Simulation summary

| compound | symmetry | case | functional | remark | result |
|---|---|---|---|---|---|
| polar orthorhombic (Pca21) HfO2 with Ti on 18.8% of the cation sites | - | stress-free, one quasi-random Hf26Ti6O64 cell, uniform polarization reversal through the tetragonal structure | r2SCAN+rVV10 | the tetragonal structure is distorted | mean anion–cation relative displacement 0.550 Å; effective charge of an anion over its travel -1.96 e |
| Hf₀.₅Zr₀.₅O₂:Gd,Ge (P21/c monoclinic), Gd on 6.25% and Ge on 3.12% of cation sites, compensating vacancies on 1.56% of O sites | - | no applied stress, one SQS realization with cell contents Zr₁₅Hf₁₄Gd₂GeO₆₃ | PBEsol | not checked against measurements | smallest of the three pseudocubic lattice parameters 5.148 Å; intermediate pseudocubic lattice constant 5.206 Å; max(apc, bpc, cpc) 5.303 Å |
| Tl-doped In₂O₃ (Ia-3, 6.25% of In sites substituted, 1.9×10²¹ cm⁻³) | - | periodic neutral impurity centers of point group 2, first coordination shell of 6 O, pristine r2SCAN lattice vectors, non-SOC calculation | HSE06 on r2SCAN geometries | not checked against measurements; another form is close in energy, and other methods may prefer it; other states lie between the host-like edges | computed HOMO–LUMO gap of the doped supercell over the sampled k-points 2.346 eV |
| bare W(110) | - | reaction HfCp(NMe2)3 → C11H22HfN3* + H* (by C-H scission; HfCp(NMe2)3 = (cyclopentadienyl)tris(dimethylamido)hafnium) at a full inhibitor layer of thiophene (bound by thiophene → C4H4S*; 2.7 per nm²), 1.48 nm² cell | rev-vdW-DF2//r2SCAN+rVV10 | not checked against measurements; a product has no bond to the surface, and might desorb | reaction energy to the adsorbed products, relative to the separated reactants 0.00 eV |
| α-quartz silica | #154 | pair made of As replacing Si and As replacing Si, charge +1, spin 1/2, about C1 symmetry, nucleus: O with 1 Si at 1.64 Å and 1 As at 1.72 Å, 1.72 Å from the atom with the most spin | r2SCAN on HSE06 geometries | this charge is never the stable one | ¹⁷O NQCC -8.00 MHz; local spin population from Voronoi analysis 0.048 electrons |
| 4-layer MoS₂ slab with the stacking sequence AbA/BcB/CaC/BcB | - | bottom-up stacking notation, uppercase anions | r2SCAN+rVV10 | not checked against measurements | ΔV (electrostatic potential averaged over atomic sites, layer 2 − layer 1, counted from the bottom) -46.8 mV; interlayer electron transfer from layer 1 up to layer 2 1.68 ×10¹² cm⁻²; ΔV (electrostatic potential averaged over atomic sites, layer 3 − layer 2, counted from the bottom) -54.8 mV; interlayer electron transfer from layer 2 up to layer 3 1.78 ×10¹² cm⁻²; ΔV (electrostatic potential averaged over atomic sites, layer 4 − layer 3, counted from the bottom) 45.6 mV; interlayer electron transfer from layer 3 up to layer 4 -1.68 ×10¹² cm⁻² |
| bond scission of adsorbed CH₃C(O)CHC(CH₂)O that gives CH₂C(O)CHC(CH₂)O* and H* on ruthenium (101̄5) | - | - | optB88-vdW//rev-vdW-DF2 | the same calculation in rev-vdW-DF2 missed its lab check | ETS − EIS, with the adsorbed reactant as initial state 0.35 eV |
| α-titanium | #194 | pair made of Cu on a lattice site and a single vacancy, in the lowest-energy configuration along its migration path | r2SCAN | a rival form or path lies close; the same calculation in PBEsol missed its lab check | V_rel -11.5 Å3 |